First-principles data

BiSn3 in I-42d was studied in r²SCAN, where its ΔE_f equals 0.13 eV/atom. Within WC, CaSiSe3 in Pm-3m is found to have a ΔE_f of -0.63 eV/atom. Within HSE, AgScSrSSe2 in Cmcm (remark: doubtful: it includes the strain energy of another functional's geometry) is found to have a ΔE_f of -1.61 eV/atom. SnAgSb in P3m1 was studied in GGA-PBEsol, where its ΔE_f equals 0.08 eV/atom. Within MACE-MPA-0 (machine-learned potential), Sr2TiIrO6 in C2/m is found to have a ΔE_f of -2.54 eV/atom. AlCsSe2 in C2/c was studied in SCAN, where its ΔE_f equals -1.38 eV/atom. Within GGA-PBEsol, Sc5LaSiSe3S2 in Cm is found to have a ΔE_f of -1.67 eV/atom. Co5Hf4Y in P4/mmm was studied in DFT-LDA (remark: doubtful: it includes the strain energy of another functional's geometry), where its ΔE_f equals -0.38 eV/atom. Within PET-OMAD-S (machine-learned potential), SnPb4Se2Te3 in R3m is found to have a ΔE_f of -0.41 eV/atom. LuSbO4 in I4_1/a was studied in HSE, where its ΔE_f equals -2.38 eV/atom. Within DFT-LDA, Cu2S3 in R-3m (remark: doubtful: it includes the strain energy of another functional's geometry) is found to have a ΔE_f of -0.14 eV/atom. ZnCu2GeTe4 in Ama2 was studied in HSE (remark: doubtful: it includes the strain energy of another functional's geometry), where its ΔE_f equals -0.30 eV/atom. HgCu2GeS3Se in Cm was studied in HSE, where its ΔE_f equals -0.38 eV/atom. Within rev-vdW-DF2, SnPtS3Te in P3m1 is found to have a ΔE_f of -0.32 eV/atom. Rh6Sc2B in Fm-3m was studied in PET-MAD-S 1.6 (machine-learned potential), where its ΔE_f equals -0.82 eV/atom. Within r²SCAN, Al7P4Sb3 in R3m is found to have a ΔE_f of -0.44 eV/atom.